{"formula": "Ru₂GeSi", "sg": "P2₁/m, no. 11", "xc": "DFT-PBE", "mean distance from the Ru site to its 10 nearest neighbours [Å]": 2.694}
{"formula": "Pt2PdRuSi4", "sg": "Pm", "xc": "DFT-PBE", "mean distance from the Ru site to its 10 nearest neighbours [Å]": 2.632}
{"formula": "Al₈Cu₃Ru", "sg": "C2, no. 5", "xc": "DFT-PBEsol", "mean distance from the Ru site to its 10 nearest neighbours [Å]": 2.542}
{"formula": "RuCd2Al", "sg": "Pm", "xc": "DFT-PBEsol", "mean distance from the Ru site to its 10 nearest neighbours [Å]": 2.733}
{"formula": "PtPd2RuSi4", "sg": "Pm", "xc": "DFT-PBE", "mean distance from the Ru site to its 10 nearest neighbours [Å]": 2.648}
{"formula": "Co₅Ru₃Si₈", "sg": "Cm, no. 8", "xc": "DFT-PBE", "mean distance from the Ru site to its 10 nearest neighbours [Å]": 2.591}
{"formula": "PtPdRu2Si4", "sg": "Pm", "xc": "DFT-PBE", "mean distance from the Ru site to its 10 nearest neighbours [Å]": 2.673}
{"formula": "Ru₃PdGe₄", "sg": "Pm, no. 6", "xc": "DFT-PBEsol", "mean distance from the Ru site to its 10 nearest neighbours [Å]": 2.707}